r2SCAN with half a core hole predicts that an O atom (neighbours Zn at 1.89 Å (which has 4 O), In at 2.06 Å (6 O), In at 2.11 Å (6 O)) in low-density a-InGaZnO<sub>4</sub> (ρ = 5.53 g/cm³) (defect-free, quenched sample 8, 1 eV broadening, energy scale calibrated to ZnO's measured peak) (remark: not checked against measurements; a learned potential made the glass) has a cross section at the 1st of 2 maxima in the O K-edge NEXAFS spectrum of 1.10 Mb and an oxygen K-edge photoabsorption cross section at peak 2 of 2 of 1.05 Mb.
r2SCAN with a full core hole gives an O atom (neighbours Ga at 1.85 Å (which has 4 O), Ga at 1.94 Å (5 O), Ga at 2.01 Å (5 O)) in a-GaZnO (Ga:Zn = 1:1) (defect-free, quenched sample 2, 1 eV broadening, energy scale calibrated to ZnO's measured peak) (remark: not checked against measurements; a learned potential made the glass) a cross section at the 1st of 4 maxima in the O K-edge NEXAFS spectrum of 1.29 Mb, an oxygen K-edge photoabsorption cross section at peak 2 of 4 of 0.78 Mb, an oxygen K-edge X-ray absorption cross section at peak 3 of 4 of 0.66 Mb and an O K-edge absorption cross section at the 4th of 4 peaks of 0.68 Mb.
r2SCAN with a full core hole gives an O atom (neighbours Ga at 1.81 Å (which has 4 O), Ga at 1.89 Å (5 O), Ga at 2.02 Å (5 O)) in a-GaZnO (Ga:Zn = 5:1) (defect-free, quenched sample 1, 1 eV broadening, energy scale calibrated to ZnO's measured peak) (remark: not checked against measurements; a learned potential made the glass) a cross section at the 1st of 2 maxima in the O K-edge NEXAFS spectrum of 1.28 Mb and an oxygen K-edge photoabsorption cross section at peak 2 of 2 of 0.51 Mb.
LAK with a full core hole on r2SCAN geometries predicts that an O atom (neighbours Ga at 1.81 Å (which has 4 O), Zn at 1.92 Å (4 O), Zn at 1.97 Å (4 O); 2.63 Å from the defect) at an O vacancy (charge +2; the missing O was bonded to 2 Ga and 2 Zn; nearest metals Ga at 2.0 Å, Zn at 2.4 Å, Ga at 2.8 Å, Zn at 2.9 Å and Zn at 3.3 Å) in a-In–Ga–Zn–O with cation ratio In:Ga:Zn = 1:4:1 (1 eV broadening, energy scale calibrated to ZnO's measured peak) (remark: not checked against measurements; a learned potential made the glass) has a cross section at the 1st of 6 maxima in the O K-edge NEXAFS spectrum of 1.00 Mb, an oxygen K-edge photoabsorption cross section at peak 2 of 6 of 0.80 Mb, an oxygen K-edge X-ray absorption cross section at peak 3 of 6 of 0.81 Mb, an O K-edge absorption cross section at the 4th of 6 peaks of 0.74 Mb, an O K-edge absorption cross section at the 5th of 6 peaks of 0.42 Mb and an O K-edge absorption cross section at the 6th of 6 peaks of 0.51 Mb.
r2SCAN with half a core hole predicts that an O atom (neighbours Zn at 1.98 Å (which has 5 O), In at 2.05 Å (5 O), In at 2.14 Å (6 O), In at 2.21 Å (6 O)) in a-In–Ga–Zn–O with cation ratio In:Ga:Zn = 1:3:2 (defect-free, quenched sample 6, 1 eV broadening, energy scale calibrated to ZnO's measured peak) (remark: not checked against measurements; a learned potential made the glass) has a cross section at the 1st of 3 maxima in the O K-edge NEXAFS spectrum of 0.98 Mb, an oxygen K-edge photoabsorption cross section at peak 2 of 3 of 0.76 Mb and an oxygen K-edge X-ray absorption cross section at peak 3 of 3 of 1.07 Mb.
r2SCAN with a full core hole predicts that the mean spectrum of 8 random O atoms in amorphous Ga-Zn oxide (Ga:Zn = 1:5) (defect-free, quenched sample 2, 1 eV broadening, energy scale calibrated to ZnO's measured peak) (remark: not checked against measurements; a learned potential made the glass) has a cross section at the 1st of 2 maxima in the O K-edge NEXAFS spectrum of 0.99 Mb and an oxygen K-edge photoabsorption cross section at peak 2 of 2 of 0.88 Mb.
LAK with a full core hole on r2SCAN geometries gives an O atom (neighbours Ga at 1.83 Å (which has 4 O), Zn at 1.93 Å (4 O), Zn at 1.94 Å (4 O)) in amorphous In-Ga-Zn oxide (In:Ga:Zn = 1:1:4) (defect-free, quenched sample 5, 1 eV broadening, energy scale calibrated to ZnO's measured peak) (remark: not checked against measurements; a learned potential made the glass) a cross section at the 1st of 3 maxima in the O K-edge NEXAFS spectrum of 1.10 Mb, an oxygen K-edge photoabsorption cross section at peak 2 of 3 of 0.56 Mb and an oxygen K-edge X-ray absorption cross section at peak 3 of 3 of 0.45 Mb.
r2SCAN with a full core hole predicts that an O atom (neighbours Ga at 1.84 Å (which has 4 O), Zn at 1.95 Å (4 O), Ga at 1.96 Å (5 O)) in a-GaZnO (Ga:Zn = 2:1) (defect-free, quenched sample 8, 1 eV broadening, energy scale calibrated to ZnO's measured peak) (remark: not checked against measurements; a learned potential made the glass) has a cross section at the 1st of 2 maxima in the O K-edge NEXAFS spectrum of 1.13 Mb and an oxygen K-edge photoabsorption cross section at peak 2 of 2 of 0.74 Mb.
LAK with a full core hole on r2SCAN geometries gives an O atom (neighbours Zn at 1.85 Å (which has 3 O), Ga at 1.87 Å (4 O), Ga at 1.91 Å (4 O); 1.99 Å from the defect) at an O vacancy (charge +2; the missing O was bonded to 1 Ga and 2 Zn; nearest metals Zn at 1.8 Å, Ga at 1.9 Å, Zn at 2.2 Å, Ga at 3.1 Å and Zn at 3.4 Å) in a-GaZnO (Ga:Zn = 1:2) (1 eV broadening, energy scale calibrated to ZnO's measured peak) (remark: not checked against measurements; a learned potential made the glass; includes a lasting rearrangement of the glass) a cross section at the 1st of 2 maxima in the O K-edge NEXAFS spectrum of 0.84 Mb and an oxygen K-edge photoabsorption cross section at peak 2 of 2 of 1.00 Mb.
r2SCAN with a full core hole predicts that an O atom (neighbours In at 2.11 Å (which has 5 O), In at 2.17 Å (5 O), In at 2.17 Å (6 O), In at 2.18 Å (6 O)) in a-In–Ga–Zn–O with cation ratio In:Ga:Zn = 10:1:1 (defect-free, quenched sample 6, 1 eV broadening, energy scale calibrated to ZnO's measured peak) (remark: not checked against measurements; a learned potential made the glass) has a cross section at the 1st of 4 maxima in the O K-edge NEXAFS spectrum of 1.14 Mb, an oxygen K-edge photoabsorption cross section at peak 2 of 4 of 0.71 Mb, an oxygen K-edge X-ray absorption cross section at peak 3 of 4 of 0.73 Mb and an O K-edge absorption cross section at the 4th of 4 peaks of 0.33 Mb.
LAK with a full core hole on r2SCAN geometries gives an O atom (neighbours Ga at 1.88 Å (which has 4 O), Ga at 1.93 Å (4 O), In at 2.12 Å (6 O); 2.1 Å from the defect) at an O vacancy (charge +2; the missing O was bonded to 3 In and 1 Ga; nearest metals Ga at 2.3 Å, In at 2.3 Å, In at 2.4 Å, In at 2.7 Å and Ga at 2.9 Å) in a-InGaO (In:Ga = 1:2) (1 eV broadening, energy scale calibrated to ZnO's measured peak) (remark: not checked against measurements; a learned potential made the glass) a cross section at the 1st of 2 maxima in the O K-edge NEXAFS spectrum of 1.22 Mb and an oxygen K-edge photoabsorption cross section at peak 2 of 2 of 0.79 Mb.
r2SCAN with half a core hole predicts that an O atom (neighbours Zn at 1.98 Å (which has 4 O), In at 2.03 Å (6 O), In at 2.06 Å (5 O)) in a-In–Ga–Zn–O with cation ratio In:Ga:Zn = 5:1:6 (defect-free, quenched sample 5, 1 eV broadening, energy scale calibrated to ZnO's measured peak) (remark: not checked against measurements; a learned potential made the glass) has a cross section at the 1st of 4 maxima in the O K-edge NEXAFS spectrum of 0.63 Mb, an oxygen K-edge photoabsorption cross section at peak 2 of 4 of 1.10 Mb, an oxygen K-edge X-ray absorption cross section at peak 3 of 4 of 1.07 Mb and an O K-edge absorption cross section at the 4th of 4 peaks of 0.49 Mb.
r2SCAN with a full core hole gives an O atom (neighbours In at 2.08 Å (which has 5 O), In at 2.14 Å (6 O), In at 2.21 Å (6 O), In at 2.30 Å (6 O)) in a-InZnO (In:Zn = 5:1) (defect-free, quenched sample 5, 1 eV broadening, energy scale calibrated to ZnO's measured peak) (remark: not checked against measurements; a learned potential made the glass) a cross section at the 1st of 3 maxima in the O K-edge NEXAFS spectrum of 1.19 Mb, an oxygen K-edge photoabsorption cross section at peak 2 of 3 of 0.68 Mb and an oxygen K-edge X-ray absorption cross section at peak 3 of 3 of 0.66 Mb.
r2SCAN with half a core hole gives an O atom (neighbours Ga at 1.83 Å (which has 4 O), In at 2.13 Å (5 O), In at 2.16 Å (6 O)) in amorphous In-Ga-Zn oxide (In:Ga:Zn = 2:1:1) (defect-free, quenched sample 5, 1 eV broadening, energy scale calibrated to ZnO's measured peak) (remark: not checked against measurements; a learned potential made the glass) a cross section at the 1st of 3 maxima in the O K-edge NEXAFS spectrum of 0.96 Mb, an oxygen K-edge photoabsorption cross section at peak 2 of 3 of 1.02 Mb and an oxygen K-edge X-ray absorption cross section at peak 3 of 3 of 0.83 Mb.
r2SCAN with half a core hole predicts that an O atom (neighbours Ga at 1.95 Å (which has 5 O), Ga at 2.01 Å (5 O), In at 2.18 Å (6 O), In at 2.42 Å (5 O)) in amorphous In-Ga-Zn oxide (In:Ga:Zn = 2:2:1) (defect-free, quenched sample 5, 1 eV broadening, energy scale calibrated to ZnO's measured peak) (remark: not checked against measurements; a learned potential made the glass) has a cross section at the 1st of 2 maxima in the O K-edge NEXAFS spectrum of 1.10 Mb and an oxygen K-edge photoabsorption cross section at peak 2 of 2 of 1.38 Mb.
r2SCAN with a full core hole gives an O atom (of a hydroxyl; neighbours In at 2.27 Å (which has 5 O), In at 2.28 Å (5 O), In at 2.29 Å (6 O); H at 0.967 Å; 0.97 Å from the defect) at interstitial H (charge +1; as a hydroxyl; nearest metals In at 2.5 Å, Ga at 2.6 Å, In at 2.7 Å, In at 2.7 Å and In at 2.7 Å) in a-In–Ga–Zn–O with cation ratio In:Ga:Zn = 3:1:1 (1 eV broadening, energy scale calibrated to ZnO's measured peak) (remark: not checked against measurements; a learned potential made the glass) a cross section at the 1st of 3 maxima in the O K-edge NEXAFS spectrum of 1.37 Mb, an oxygen K-edge photoabsorption cross section at peak 2 of 3 of 0.91 Mb and an oxygen K-edge X-ray absorption cross section at peak 3 of 3 of 0.66 Mb.
r2SCAN with half a core hole gives an O atom (of a hydroxyl; neighbours Ga at 2.02 Å (which has 5 O), Ga at 2.15 Å (5 O), In at 2.32 Å (6 O); H at 0.991 Å; 0.99 Å from the defect) at interstitial H (charge +1; as a hydroxyl; nearest metals Ga at 2.5 Å, Ga at 2.6 Å, In at 2.8 Å, Ga at 2.8 Å and Ga at 2.8 Å) in a-InGaO (In:Ga = 1:5) (1 eV broadening, energy scale calibrated to ZnO's measured peak) (remark: not checked against measurements; a learned potential made the glass; includes a lasting rearrangement of the glass) a cross section at the 1st of 2 maxima in the O K-edge NEXAFS spectrum of 0.90 Mb and an oxygen K-edge photoabsorption cross section at peak 2 of 2 of 1.37 Mb.
r2SCAN with a full core hole gives an O atom (neighbours Zn at 1.96 Å (which has 4 O), Zn at 2.09 Å (4 O), In at 2.19 Å (6 O), In at 2.21 Å (6 O)) in a-InZnO (In:Zn = 1:2) (defect-free, quenched sample 3, 1 eV broadening, energy scale calibrated to ZnO's measured peak) (remark: not checked against measurements; a learned potential made the glass) a cross section at the 1st of 2 maxima in the O K-edge NEXAFS spectrum of 1.21 Mb and an oxygen K-edge photoabsorption cross section at peak 2 of 2 of 0.65 Mb.
r2SCAN with a full core hole gives an O atom (of a hydroxyl; neighbours Zn at 2.03 Å (which has 4 O), In at 2.23 Å (5 O), In at 2.24 Å (6 O); H at 0.969 Å; 0.97 Å from the defect) at interstitial H (charge +1; as a hydroxyl; nearest metals Zn at 2.3 Å, In at 2.4 Å, In at 2.6 Å, In at 2.7 Å and In at 3.5 Å) in amorphous In-Ga-Zn oxide (In:Ga:Zn = 3:2:1) (1 eV broadening, energy scale calibrated to ZnO's measured peak) (remark: not checked against measurements; a learned potential made the glass) a cross section at the 1st of 3 maxima in the O K-edge NEXAFS spectrum of 1.05 Mb, an oxygen K-edge photoabsorption cross section at peak 2 of 3 of 1.15 Mb and an oxygen K-edge X-ray absorption cross section at peak 3 of 3 of 0.74 Mb.
r2SCAN with half a core hole predicts that an O atom (neighbours Ga at 1.88 Å (which has 4 O), Ga at 2.00 Å (6 O), In at 2.27 Å (6 O), In at 2.43 Å (6 O)) in a-InGaO (In:Ga = 1:1) (defect-free, quenched sample 6, 1 eV broadening, energy scale calibrated to ZnO's measured peak) (remark: not checked against measurements; a learned potential made the glass) has a cross section at the 1st of 3 maxima in the O K-edge NEXAFS spectrum of 0.94 Mb, an oxygen K-edge photoabsorption cross section at peak 2 of 3 of 0.75 Mb and an oxygen K-edge X-ray absorption cross section at peak 3 of 3 of 1.05 Mb.
r2SCAN with a full core hole gives an O atom (neighbours Zn at 2.00 Å (which has 4 O), In at 2.14 Å (5 O), In at 2.15 Å (5 O), In at 2.36 Å (6 O)) in amorphous In-Ga-Zn oxide (In:Ga:Zn = 4:1:1) (defect-free, quenched sample 6, 1 eV broadening, energy scale calibrated to ZnO's measured peak) (remark: not checked against measurements; a learned potential made the glass) a cross section at the 1st of 2 maxima in the O K-edge NEXAFS spectrum of 1.16 Mb and an oxygen K-edge photoabsorption cross section at peak 2 of 2 of 0.80 Mb.
r2SCAN with a full core hole gives an O atom (neighbours Ga at 1.80 Å (which has 4 O), Ga at 1.89 Å (5 O), Ga at 1.97 Å (5 O)) in a-In–Ga–Zn–O with cation ratio In:Ga:Zn = 1:2:1 (defect-free, quenched sample 8, 1 eV broadening, energy scale calibrated to ZnO's measured peak) (remark: not checked against measurements; a learned potential made the glass) a cross section at the 1st of 3 maxima in the O K-edge NEXAFS spectrum of 1.07 Mb, an oxygen K-edge photoabsorption cross section at peak 2 of 3 of 0.72 Mb and an oxygen K-edge X-ray absorption cross section at peak 3 of 3 of 0.53 Mb.
r2SCAN with half a core hole predicts that an O atom (neighbours Zn at 2.01 Å (which has 4 O), Zn at 2.09 Å (5 O), In at 2.16 Å (6 O), In at 2.30 Å (6 O)) in a-In–Ga–Zn–O with cation ratio In:Ga:Zn = 2:1:3 (defect-free, quenched sample 1, 1 eV broadening, energy scale calibrated to ZnO's measured peak) (remark: not checked against measurements; a learned potential made the glass) has a cross section at the 1st of 2 maxima in the O K-edge NEXAFS spectrum of 1.56 Mb and an oxygen K-edge photoabsorption cross section at peak 2 of 2 of 0.93 Mb.
r2SCAN with half a core hole gives an O atom (neighbours Zn at 1.92 Å (which has 4 O), Zn at 1.98 Å (4 O), Zn at 2.01 Å (4 O), In at 2.25 Å (5 O)) in amorphous In-Zn oxide (In:Zn = 1:5) (defect-free, quenched sample 1, 1 eV broadening, energy scale calibrated to ZnO's measured peak) (remark: not checked against measurements; a learned potential made the glass) a cross section at the 1st of 3 maxima in the O K-edge NEXAFS spectrum of 0.85 Mb, an oxygen K-edge photoabsorption cross section at peak 2 of 3 of 1.12 Mb and an oxygen K-edge X-ray absorption cross section at peak 3 of 3 of 0.41 Mb.